Calculated properties

## the third transition state in the aqueous cleavage of the Si-O bond of SiF3-OSi(NH2)3 (a cluster model of silicon oxynitride) by water (helped by H3PO4), 3 further explicit waters, etchant at 1 mol/L, associative path; at this point: H transfer
B3LYP-D4/C-PCM results
Si-O bond distance (bond to the leaving group): 1.769 Å
modulus of the imaginary frequency ωi: 528 cm^-1

## the first transition state in the aqueous cleavage of the Si-O bond of Si(OSiH3)2(OH)-OSiH3 (a cluster model of SiO2) by H3PO4, 3 further explicit waters, etchant at 1 mol/L, associative path; at this point: Si-O forms and 2 H transfers
B3LYP-D4/C-PCM results
Si-O bond distance (bond to the leaving group): 1.813 Å
modulus of the imaginary frequency ωi: 525 cm^-1
Si···O distance for the bond being formed: 1.885 Å
angle θ between the incipient bond and the bond to the leaving group (LG): 177 °

## second transition state in the aqueous cleavage of the Si-O bond of Si(C2H5)(OH)2-OSiH3 (a cluster model of a low-k film or a silane's monolayer) by H3PO4, 3 further explicit waters, etchant at 1 mol/L, associative path; at this point: Si-O breaks and 3 H transfers
B3LYP-D4/C-PCM results
Si-O bond distance (bond to the leaving group): 1.956 Å
modulus of the imaginary frequency ωi: 269 cm^-1

## third transition state in the aqueous cleavage of the Si-O bond of Si(OSiH3)F2-OSiH3 (a cluster model of SiO2) by NH2OH (by its O), 3 further explicit waters, etchant at 1 mol/L, associative path; at this point: 3 H transfers
B3LYP-D4/C-PCM results
Si-O bond distance (bond to the leaving group): 1.757 Å
modulus of the imaginary frequency ωi: 538 cm^-1

## the second transition state in the aqueous cleavage of the Si-O bond of Si(OH)3-OCH3 (a cluster model of deposited SiO2) by water, 3 further explicit waters, in pure water, associative path; at this point: 3 H transfers
B3LYP-D4/C-PCM results
Si-O bond distance (bond to the leaving group): 1.755 Å
modulus of the imaginary frequency ωi: 519 cm^-1

## first transition state in the aqueous cleavage of the Si-O bond of Si(OSi(OH)3)(OH)2-OSi(OH)3 (a cluster model of SiO2) by HF with H3O⁺, 3 further explicit waters, etchant at 1 mol/L, its parts already together, associative path; at this point: Si-F forms and H transfer
B3LYP-D4/C-PCM results
Si-O bond distance (bond to the leaving group): 1.629 Å
modulus of the imaginary frequency ωi: 185 cm^-1
Si···F distance for the bond being formed: 2.103 Å
angle θ between the incipient bond and the bond to the leaving group (LG): 84 °

## fourth transition state in the aqueous cleavage of the Si-O bond of Si(OSiH3)(OH)2-OSiH3 (a cluster model of SiO2) by water (helped by acetic acid), 3 further explicit waters, etchant at 1 mol/L, associative path; at this point: Si-O breaks
B3LYP-D4/C-PCM results
Si-O bond distance (bond to the leaving group): 2.298 Å
modulus of the imaginary frequency ωi: 140 cm^-1

## the third transition state in the aqueous cleavage of the Si-O bond of Si(OSiH3)F2-OSiH3 (a cluster model of SiO2) by H2PO4⁻, 3 further explicit waters, etchant at 1 mol/L, associative path; at this point: H transfer
B3LYP-D4/C-PCM results
Si-O bond distance (bond to the leaving group): 1.858 Å
modulus of the imaginary frequency ωi: 150 cm^-1

## first transition state in the aqueous cleavage of the Si-O bond of Si-OH at a corner of the cube Si8O12, whose other corners bear H (a cluster model of SiO2) by HF2⁻, 3 further explicit waters, etchant at 1 mol/L, associative path; at this point: Si-F forms and H transfer
B3LYP-D4/C-PCM results
Si-O bond distance (bond to the leaving group): 1.687 Å
modulus of the imaginary frequency ωi: 127 cm^-1
Si···F distance for the bond being formed: 2.242 Å
angle θ between the incipient bond and the bond to the leaving group (LG): 178 °

## first intermediate in the aqueous cleavage of the Si-O bond of Si(OH)3-OSi(OH)3 (a cluster model of SiO2) by water (helped by H2SO4), 3 further explicit waters, etchant at 1 mol/L, its parts already together, associative path; at this point: adduct
B3LYP-D4/C-PCM results
Si-O bond distance (bond to the leaving group): 1.652 Å

## the first transition state in the aqueous cleavage of the Si-O bond of Si(OH)3-OGa(OH)2(H2O) (a cluster model of a silicate of Ga) by acid hydrolysis with H3O⁺, 3 further explicit waters, etchant at 1 mol/L, associative path; at this point: Si-O forms
B3LYP-D4/C-PCM results
Si-O bond distance (bond to the leaving group): 1.733 Å
modulus of the imaginary frequency ωi: 124 cm^-1
Si···O distance for the bond being formed: 2.261 Å
angle θ between the incipient bond and the bond to the leaving group (LG): 176 °

## the second transition state in the aqueous cleavage of the Si-O bond of Si(OH)3-OC2H5 (a cluster model of deposited SiO2) by F⁻, 3 further explicit waters, etchant at 1 mol/L, associative path; at this point: Si-O breaks and 2 H transfers
B3LYP-D4/C-PCM results
Si-O bond distance (bond to the leaving group): 2.184 Å
modulus of the imaginary frequency ωi: 134 cm^-1

## third intermediate in the aqueous cleavage of the Si-O bond of SiF3-OSi(OSiH3)3 (a cluster model of SiO2) by water, 3 further explicit waters, in pure water, associative path; at this point: adduct
B3LYP-D4/C-PCM results
Si-O bond distance (bond to the leaving group): 1.908 Å

## the transition state of the gas-phase reaction Hf(CH3O)(MeCp)2(CH3) + cyclo[OSiH2OSiH2] → Hf(OSiH2OSiH2OCH3)(MeCp)2(CH3), singlet path, step 2 of 2; second reactant: a molecular model of a siloxane ring of two Si; surface modeled: silica
ωB97X-D3(BJ) results
r_Si–O (bond formed during the reaction): 1.78 Å
MBO(Si–O) for the bond formed during the reaction: 0.70

## first-formed intermediate in the aqueous reaction of H2SO4 with the SiO2 model cluster Si(OSiH3)F2-OSiH3 that cleaves the silicon–oxygen bond, 3 further explicit waters, etchant at 1 mol/L, its parts already together, associative path; at this point: adduct
B3LYP-D4/C-PCM results
Si-O bond distance (bond to the leaving group): 1.634 Å

## first transition state in the aqueous cleavage of the Si-O bond of Si(CH3)2F-OSiH3 (a cluster model of a low-k organosilicate) by water, 3 further explicit waters, in pure water, associative path; at this point: Si-O forms and 2 H transfers
B3LYP-D4/C-PCM results
Si-O bond distance (bond to the leaving group): 1.727 Å
modulus of the imaginary frequency ωi: 646 cm^-1
Si···O distance for the bond being formed: 1.830 Å
angle θ between the incipient bond and the bond to the leaving group (LG): 90 °